formula, symmetry, method, bulk modulus [GPa]
silver titanate (Ag2TiO3), P6_3cm, r2SCAN+U, 90
Nb2ON2F, Fmmm, DFT-r2SCAN, 167
C29H4, P-1, r2SCAN+rVV10, 145
Tb2GeH3, Cmcm, DFT-r2SCAN, 86
Mn2PdO6, P-31m, r2SCAN+U, 224
LaInN2, I-42d, DFT-r2SCAN, 107
YTa3O6, P6_3/mcm, DFT-r2SCAN, 181
Hf3GeO8, I-42m, DFT-r2SCAN, 229
BaNb4O6, P4/mmm, DFT-r2SCAN, 203
Hf3Ru3As2Te, P-62m, r2SCAN+rVV10, 201
Ra6Hf5TiO18, C2/m, DFT-r2SCAN, 168
ordered Ta0.5Nb0.5C, P4/mmm, DFT-r2SCAN, 326